Relaxed structures from a DFT study of the As vacancy at the Ga core of the perfect 60° dislocation in GaAs (F-43m)

They can include metastable forms and reference structures, such as a clean host or a free molecule. Learned potentials proposed many of the starting structures, and made any amorphous part.

The defect in the dipole's cell (As287Ga288, charge +1), relaxed in r2SCAN:
575
Lattice="18.9511 -19.7375 -0.8986 22.6495 19.7375 0.508 0 0 16.0337" pbc="T T T"
As 24.827 -0.438 -0.226
As 23.019 -3.712 0.017
Ga 18.337 -2.888 0.002
Ga 25.324 -2.876 0.02
Ga 23.183 -6.177 0.145
As 16.099 -3.756 0.086
As 20.651 -16.855 0.207
Ga 23.033 -16.023 0.205
As 23.196 -13.556 0.236
As 25.617 -10.273 0.234
Ga 20.93 -9.455 0.223
As 20.876 -6.994 0.165
As 27.964 -6.918 0.212
Ga 16.266 -6.197 0.223
As 30.34 -3.43 0.193
Ga 16.126 -16.032 0.265
As 16.277 -13.578 0.323
Ga 25.561 -12.764 0.254
Ga 18.582 -12.74 0.264
As 18.624 -10.284 0.265
Ga 27.964 -9.437 0.276
Ga 30.303 -5.986 0.277
Ga 14.064 -9.48 0.382
As 14.009 -7.058 0.387
Ga 11.642 -3.015 0.415
As 11.138 -0.638 0.384
As 11.777 -10.287 0.505
Ga 32.878 -2.731 0.497
Ga 9.468 -6.369 0.616
As 7.151 -7.049 0.717
As 9.468 -3.986 0.742
As 40.43 -0.426 0.662
As 33.503 -0.312 0.736
Ga 35.916 0.449 0.693
As 36.463 2.871 0.835
Ga 5.158 -2.866 0.871
Ga 1.204 0.449 1.044
Ga 32.138 3.973 1.003
Ga 34.443 7.045 0.955
As 5.708 -0.447 1.07
Ga 8.136 0.328 1.066
As 8.83 2.744 1.139
As 29.902 3.112 1.138
As 32.128 6.361 1.052
Ga 22.495 10.233 1.134
Ga 27.558 7.076 1.228
As 27.492 9.495 1.239
Ga 29.793 10.283 1.154
Ga 11.363 3.453 1.269
As 11.328 6.007 1.256
As 25.308 6.187 1.343
Ga 13.661 6.933 1.329
As 13.689 9.453 1.279
Ga 16.036 10.285 1.315
Ga 25.299 13.561 1.323
Ga 25.449 3.741 1.408
As 18.371 6.156 1.419
Ga 20.729 6.578 1.402
As 22.981 12.687 1.351
As 16.069 12.769 1.362
Ga 18.419 13.572 1.366
As 25.487 16.023 1.41
As 14.448 -0.54 1.547
As 16.253 2.836 1.47
As 23.217 2.848 1.506
Ga 18.565 3.648 1.504
As 18.628 16.03 1.461
Ga 21.003 16.878 1.459
Ga 16.682 0.377 1.674
Ga 23.624 0.403 1.738
As 21.366 -0.449 1.756
As 28.275 -0.356 1.774
As 19.521 -3.722 2.028
Ga 21.797 -2.893 1.992
As 26.608 -3.658 2.069
Ga 14.933 -2.931 2.073
Ga 28.951 -2.769 2.125
Ga 30.27 0.908 2.066
Ga 19.542 -16.019 2.22
Ga 22.045 -12.733 2.241
As 22.099 -10.268 2.23
Ga 24.43 -9.455 2.228
As 17.42 -7.015 2.227
As 24.394 -6.978 2.166
Ga 19.7 -6.177 2.161
Ga 26.72 -6.138 2.192
As 17.204 -16.877 2.257
As 19.714 -13.561 2.261
Ga 15.182 -12.728 2.342
As 29.135 -10.315 2.298
Ga 17.483 -9.461 2.274
As 31.481 -6.881 2.315
As 15.197 -10.294 2.371
Ga 12.867 -6.264 2.408
As 12.748 -3.85 2.397
Ga 10.627 -9.52 2.531
Ga 33.853 -6.112 2.459
As 34.016 -3.63 2.509
As 10.608 -7.122 2.592
Ga 36.451 -2.855 2.568
Ga 6.054 -6.215 2.742
As 36.973 -0.427 2.687
Ga 39.356 0.429 2.675
As 6.147 -3.783 2.849
Ga 8.452 -3.099 2.787
Ga 32.572 0.735 2.785
Ga 35.465 3.792 2.859
As 35.539 6.213 2.938
As 2.275 -0.413 3.04
As 33.173 3.089 2.976
As 9.044 -0.731 3.092
Ga 4.655 0.438 3.071
As 5.213 2.865 3.105
Ga 7.661 3.622 3.137
Ga 30.992 7.118 3.079
As 30.947 9.519 3.132
Ga 28.762 3.907 3.159
As 7.769 6.114 3.164
As 28.712 6.314 3.216
Ga 10.148 6.893 3.238
As 23.909 9.485 3.169
Ga 26.26 10.302 3.199
As 12.67 2.703 3.313
Ga 24.16 7.053 3.331
Ga 12.504 10.328 3.26
As 26.396 12.734 3.311
Ga 13.146 0.23 3.431
As 26.598 2.914 3.418
Ga 14.987 3.631 3.435
As 14.878 6.122 3.364
As 17.141 9.426 3.372
As 19.573 12.785 3.392
Ga 21.936 13.571 3.373
Ga 24.437 16.893 3.43
As 19.764 2.841 3.537
Ga 22.046 3.648 3.507
As 21.902 6.133 3.457
Ga 17.205 6.943 3.45
As 22.099 16.027 3.451
As 17.898 -0.454 3.727
Ga 20.161 0.387 3.723
Ga 27.046 0.496 3.726
Ga 19.316 10.411 3.707
As 24.827 -0.438 3.787
As 23.019 -3.713 4.027
Ga 18.336 -2.891 4.011
Ga 25.325 -2.877 4.03
As 16.098 -3.758 4.095
As 20.651 -16.857 4.215
Ga 23.033 -16.024 4.213
As 23.197 -13.557 4.244
As 25.618 -10.274 4.242
Ga 20.932 -9.455 4.233
As 20.877 -6.994 4.174
As 27.964 -6.919 4.222
Ga 16.265 -6.199 4.231
Ga 23.184 -6.177 4.155
As 30.34 -3.432 4.203
Ga 16.126 -16.031 4.274
As 16.277 -13.578 4.332
Ga 25.561 -12.765 4.262
Ga 18.583 -12.74 4.272
As 18.625 -10.284 4.274
Ga 27.965 -9.438 4.285
Ga 30.302 -5.988 4.289
Ga 14.063 -9.48 4.389
As 14.007 -7.058 4.394
Ga 11.639 -3.022 4.422
As 11.134 -0.646 4.391
As 11.776 -10.288 4.51
Ga 32.877 -2.733 4.508
Ga 9.462 -6.374 4.621
As 7.145 -7.052 4.721
As 9.463 -3.991 4.748
As 40.43 -0.432 4.668
As 33.503 -0.314 4.746
Ga 35.915 0.449 4.702
As 36.463 2.871 4.844
Ga 5.169 -2.856 4.88
Ga 32.138 3.972 5.011
Ga 34.442 7.044 4.963
As 5.71 -0.44 5.078
Ga 8.136 0.33 5.075
Ga 1.204 0.445 5.051
As 8.828 2.743 5.148
As 29.902 3.111 5.146
As 32.127 6.36 5.06
Ga 29.756 10.28 5.136
Ga 27.548 7.085 5.23
As 27.44 9.503 5.199
Ga 11.358 3.448 5.279
As 11.319 6.002 5.265
As 25.296 6.202 5.335
Ga 13.651 6.92 5.349
As 13.654 9.444 5.297
Ga 22.99 10.29 5.296
Ga 25.328 13.594 5.339
Ga 25.443 3.752 5.407
Ga 20.676 6.957 5.433
As 20.687 9.428 5.421
Ga 15.983 10.286 5.406
As 23.022 12.742 5.382
As 16.057 12.769 5.375
Ga 18.407 13.579 5.438
As 25.5 16.044 5.421
As 16.246 2.823 5.481
As 23.217 2.849 5.529
Ga 18.547 3.658 5.519
As 18.389 6.129 5.451
As 18.623 16.036 5.47
Ga 21.005 16.869 5.47
As 14.442 -0.551 5.556
Ga 16.671 0.373 5.684
As 21.366 -0.449 5.768
As 28.276 -0.357 5.783
Ga 23.624 0.405 5.75
As 19.52 -3.722 6.038
Ga 21.797 -2.892 6.001
As 26.609 -3.659 6.079
Ga 14.929 -2.937 6.082
Ga 28.952 -2.771 6.136
Ga 30.27 0.906 6.075
Ga 19.543 -16.02 6.228
Ga 22.046 -12.734 6.25
As 22.101 -10.268 6.239
Ga 24.434 -9.455 6.239
As 17.419 -7.015 6.235
As 24.395 -6.979 6.176
Ga 19.699 -6.177 6.17
Ga 26.721 -6.139 6.203
As 17.205 -16.88 6.264
As 19.715 -13.562 6.269
Ga 15.18 -12.727 6.35
As 29.127 -10.317 6.312
Ga 17.481 -9.461 6.283
As 31.478 -6.883 6.328
As 15.193 -10.293 6.379
Ga 12.863 -6.269 6.416
As 12.744 -3.856 6.405
Ga 10.614 -9.522 6.528
Ga 33.85 -6.114 6.482
As 34.016 -3.632 6.52
As 10.603 -7.124 6.598
Ga 36.451 -2.857 6.587
As 36.973 -0.429 6.695
Ga 39.358 0.425 6.683
Ga 6.069 -6.206 6.754
Ga 8.459 -3.096 6.796
Ga 32.573 0.734 6.794
As 6.156 -3.776 6.858
Ga 35.464 3.79 6.869
As 35.538 6.213 6.947
As 33.171 3.089 6.986
As 9.048 -0.729 7.101
As 2.273 -0.411 7.051
Ga 4.653 0.439 7.081
As 5.211 2.866 7.114
Ga 7.659 3.621 7.147
Ga 30.987 7.12 7.083
As 30.93 9.52 7.12
Ga 28.758 3.91 7.163
As 7.767 6.114 7.174
As 28.707 6.318 7.216
As 12.667 2.701 7.322
Ga 10.145 6.89 7.251
As 24.098 9.461 7.312
Ga 12.491 10.325 7.288
Ga 26.382 10.308 7.257
As 26.42 12.743 7.324
Ga 13.146 0.229 7.44
As 26.594 2.919 7.419
Ga 14.984 3.629 7.443
As 14.873 6.118 7.378
As 21.882 6.16 7.424
Ga 17.192 6.963 7.439
Ga 24.161 7.014 7.352
As 17.175 9.442 7.401
Ga 19.492 10.275 7.441
As 19.574 12.736 7.417
Ga 21.906 13.574 7.4
Ga 24.437 16.895 7.443
As 19.765 2.849 7.543
Ga 22.034 3.699 7.508
As 22.099 16.028 7.465
As 17.897 -0.452 7.735
Ga 20.158 0.399 7.731
Ga 27.043 0.501 7.731
As 24.826 -0.436 7.797
As 23.019 -3.712 8.036
Ga 18.334 -2.888 8.019
Ga 25.324 -2.875 8.039
As 16.097 -3.758 8.104
As 20.652 -16.856 8.224
Ga 23.033 -16.023 8.223
Ga 20.93 -9.455 8.24
As 20.876 -6.994 8.182
As 27.966 -6.92 8.234
Ga 16.263 -6.199 8.239
Ga 23.183 -6.176 8.163
As 30.342 -3.434 8.214
Ga 16.126 -16.031 8.281
As 16.276 -13.578 8.339
As 23.197 -13.556 8.254
Ga 25.562 -12.765 8.273
Ga 18.582 -12.74 8.28
As 18.624 -10.285 8.282
As 25.622 -10.274 8.256
Ga 27.971 -9.439 8.304
Ga 30.305 -5.99 8.304
Ga 14.055 -9.481 8.395
As 14.005 -7.059 8.403
Ga 11.643 -3.021 8.431
As 11.136 -0.646 8.402
As 11.765 -10.286 8.514
Ga 32.88 -2.736 8.521
Ga 9.47 -6.37 8.632
As 7.157 -7.049 8.733
As 40.431 -0.431 8.678
Ga 35.917 0.443 8.714
As 9.468 -3.988 8.758
As 33.504 -0.315 8.756
Ga 5.171 -2.853 8.888
As 36.464 2.867 8.853
Ga 32.135 3.976 9.019
Ga 34.439 7.047 8.97
As 5.711 -0.438 9.087
Ga 8.137 0.331 9.083
Ga 1.204 0.448 9.061
As 32.123 6.365 9.066
As 8.827 2.744 9.157
As 29.898 3.117 9.152
Ga 27.56 7.079 9.242
As 27.517 9.498 9.245
Ga 29.809 10.282 9.161
Ga 11.357 3.448 9.288
As 11.318 6.002 9.277
As 13.665 9.445 9.312
Ga 22.974 10.292 9.332
Ga 25.334 13.594 9.346
Ga 25.445 3.744 9.42
As 18.406 6.149 9.44
As 25.311 6.188 9.351
Ga 13.65 6.923 9.359
Ga 20.707 6.983 9.425
As 20.675 9.445 9.425
Ga 16.002 10.279 9.402
As 23.029 12.744 9.39
As 16.068 12.764 9.387
Ga 18.425 13.563 9.429
As 25.504 16.045 9.431
As 16.251 2.83 9.487
As 23.211 2.861 9.523
Ga 18.549 3.681 9.518
As 18.626 16.025 9.481
Ga 21.001 16.87 9.481
As 14.445 -0.547 9.564
Ga 16.673 0.38 9.691
As 21.364 -0.445 9.774
As 28.274 -0.354 9.789
Ga 23.618 0.419 9.754
As 19.519 -3.72 10.045
Ga 21.795 -2.888 10.009
As 26.609 -3.657 10.087
Ga 14.93 -2.933 10.09
Ga 28.951 -2.768 10.143
Ga 30.268 0.911 10.079
Ga 19.543 -16.018 10.236
As 22.098 -10.268 10.247
Ga 24.43 -9.454 10.247
As 17.418 -7.015 10.243
As 24.393 -6.978 10.184
Ga 19.697 -6.175 10.178
Ga 26.72 -6.138 10.211
As 17.204 -16.876 10.272
As 19.714 -13.561 10.277
Ga 22.045 -12.733 10.258
As 29.147 -10.315 10.331
Ga 17.479 -9.461 10.289
As 31.488 -6.885 10.341
Ga 15.18 -12.727 10.357
As 15.191 -10.293 10.385
Ga 12.865 -6.266 10.426
As 12.747 -3.854 10.415
Ga 10.627 -9.521 10.549
Ga 33.863 -6.122 10.49
As 34.022 -3.637 10.533
As 10.607 -7.123 10.61
Ga 36.459 -2.869 10.599
As 36.976 -0.435 10.707
Ga 39.357 0.43 10.69
Ga 6.073 -6.204 10.762
Ga 8.461 -3.094 10.805
Ga 32.57 0.737 10.8
As 6.159 -3.774 10.866
Ga 35.464 3.793 10.875
As 33.171 3.092 10.991
As 35.536 6.215 10.953
As 9.05 -0.727 11.109
As 2.275 -0.409 11.059
Ga 4.655 0.44 11.091
As 5.213 2.867 11.123
Ga 30.992 7.121 11.096
Ga 7.661 3.623 11.157
Ga 28.759 3.909 11.176
As 7.77 6.115 11.184
As 28.712 6.316 11.232
As 30.947 9.521 11.153
As 12.67 2.704 11.33
Ga 10.149 6.894 11.262
As 24.127 9.458 11.312
Ga 12.525 10.322 11.311
Ga 26.402 10.313 11.268
As 26.425 12.746 11.333
Ga 13.147 0.232 11.447
As 26.596 2.916 11.432
Ga 14.986 3.637 11.446
As 14.883 6.124 11.383
As 21.887 6.163 11.428
Ga 17.207 6.968 11.428
Ga 24.165 7.013 11.359
As 17.198 9.445 11.41
Ga 19.514 10.277 11.444
As 19.585 12.735 11.423
Ga 21.915 13.571 11.414
As 19.766 2.856 11.544
Ga 22.035 3.706 11.508
As 22.102 16.029 11.472
Ga 24.437 16.897 11.451
As 17.899 -0.449 11.742
Ga 20.158 0.406 11.736
Ga 27.045 0.499 11.741
As 24.826 -0.435 11.798
As 23.018 -3.711 12.042
Ga 18.335 -2.885 12.027
Ga 25.323 -2.873 12.045
As 16.099 -3.756 12.112
As 20.652 -16.855 12.232
Ga 23.033 -16.023 12.231
Ga 20.929 -9.454 12.248
As 20.875 -6.993 12.19
As 27.965 -6.919 12.239
Ga 16.265 -6.197 12.248
Ga 23.182 -6.176 12.171
As 30.341 -3.431 12.219
Ga 16.126 -16.031 12.29
As 16.276 -13.578 12.347
As 23.196 -13.556 12.262
Ga 25.561 -12.765 12.281
Ga 18.581 -12.739 12.288
As 18.622 -10.284 12.289
As 25.617 -10.273 12.261
Ga 27.964 -9.438 12.305
Ga 30.304 -5.987 12.307
Ga 14.063 -9.48 12.407
As 14.008 -7.058 12.413
Ga 11.642 -3.02 12.44
As 11.138 -0.644 12.41
As 11.776 -10.287 12.53
Ga 32.878 -2.732 12.524
Ga 9.468 -6.37 12.642
As 7.153 -7.048 12.744
As 40.43 -0.425 12.684
Ga 35.916 0.45 12.718
As 9.467 -3.987 12.768
As 33.502 -0.311 12.761
Ga 5.172 -2.853 12.895
As 36.462 2.872 12.859
Ga 32.137 3.974 13.028
Ga 34.442 7.045 12.98
As 5.714 -0.438 13.096
Ga 8.139 0.333 13.091
Ga 1.204 0.449 13.069
As 32.127 6.363 13.077
As 8.832 2.747 13.166
As 29.901 3.112 13.162
Ga 29.793 10.282 13.184
Ga 11.365 3.456 13.296
As 11.331 6.01 13.285
Ga 27.56 7.082 13.254
As 13.732 9.455 13.342
As 27.493 9.5 13.276
Ga 23.002 10.269 13.321
Ga 25.449 3.745 13.432
As 18.411 6.154 13.441
As 25.311 6.19 13.363
Ga 13.666 6.937 13.366
Ga 20.699 7.011 13.406
As 23.027 12.737 13.406
As 16.086 12.761 13.403
Ga 18.445 13.537 13.44
Ga 25.324 13.594 13.351
As 25.506 16.045 13.438
As 16.255 2.835 13.492
As 23.217 2.853 13.52
Ga 18.552 3.686 13.518
As 20.701 9.462 13.452
Ga 16.114 10.276 13.457
As 18.636 16.01 13.497
Ga 21.001 16.88 13.482
As 14.447 -0.544 13.573
Ga 16.675 0.383 13.697
As 21.365 -0.446 13.779
As 28.275 -0.355 13.798
Ga 23.622 0.41 13.761
Ga 21.796 -2.889 14.016
As 19.52 -3.72 14.053
As 26.608 -3.657 14.093
Ga 14.931 -2.931 14.098
Ga 30.27 0.908 14.09
Ga 19.542 -16.019 14.245
As 24.393 -6.978 14.191
Ga 19.699 -6.175 14.186
Ga 26.719 -6.137 14.217
Ga 28.951 -2.768 14.15
As 17.204 -16.877 14.281
As 19.713 -13.561 14.285
Ga 22.044 -12.733 14.266
As 22.097 -10.268 14.255
As 29.136 -10.314 14.327
Ga 17.482 -9.46 14.299
Ga 24.429 -9.454 14.253
As 17.42 -7.014 14.252
As 31.484 -6.882 14.341
Ga 15.181 -12.727 14.367
As 15.196 -10.293 14.396
Ga 12.866 -6.265 14.435
As 12.747 -3.851 14.424
Ga 33.858 -6.111 14.487
As 34.019 -3.629 14.535
Ga 10.629 -9.52 14.558
As 10.608 -7.122 14.619
Ga 36.456 -2.856 14.595
As 36.973 -0.427 14.711
Ga 39.357 0.428 14.699
Ga 6.065 -6.206 14.772
Ga 8.458 -3.095 14.814
Ga 32.572 0.736 14.809
As 6.154 -3.776 14.875
Ga 35.464 3.792 14.884
As 33.172 3.091 15.001
As 35.539 6.214 14.963
As 9.05 -0.727 15.116
As 2.279 -0.405 15.068
Ga 4.658 0.441 15.099
As 5.214 2.867 15.132
Ga 30.993 7.119 15.106
Ga 7.662 3.623 15.164
Ga 28.761 3.906 15.184
As 7.77 6.115 15.191
As 28.713 6.313 15.241
As 30.949 9.519 15.162
As 12.681 2.715 15.339
Ga 10.148 6.894 15.265
Ga 12.506 10.324 15.291
Ga 26.352 10.313 15.302
As 26.412 12.743 15.34
As 26.598 2.914 15.442
Ga 15.001 3.652 15.45
As 14.906 6.145 15.39
As 21.909 6.146 15.388
Ga 17.226 7.025 15.414
Ga 24.187 7.031 15.374
As 24.052 9.467 15.364
As 19.619 12.72 15.445
Ga 21.91 13.62 15.418
Ga 13.15 0.239 15.455
As 19.765 2.848 15.546
Ga 22.046 3.66 15.515
As 17.422 9.487 15.482
As 22.11 16.06 15.475
Ga 24.445 16.906 15.457
As 17.899 -0.451 15.749
Ga 20.161 0.394 15.745
Ga 19.936 10.252 15.699
Ga 27.045 0.497 15.75
